First-principles data

With DFT-PBEsol, we obtain for rhombohedral CsKIn2F6 in R3, #146 ((10-10) biaxial strain, ε_∥ = +2.4%, ε_⊥ = 0) a calculated smallest direct gap of 3.388 eV.